DFT results

Task: estimate the r2SCAN result for tetragonal Ag<sub>8</sub>Ni (space group I4/mmm) (strained +6.75% in shear between [001] and [100]).
Answer: average nearest-neighbor distance 2.754 angstrom, min. Ni–1NN distance 2.742 angstrom and longest center-to-vertex distance in the Ni coordination polyhedron 2.878 angstrom

Q: What does HSE06 give for Cs2MgCdAg2S4 (space group C222) (on the lattice of Cs2MgZnAg2S4)?
A: The average nearest-neighbor distance is 2.652 angstrom and the mean distance d<sub>avg</sub> of the 4 nearest atoms from the Cd site is 2.561 angstrom.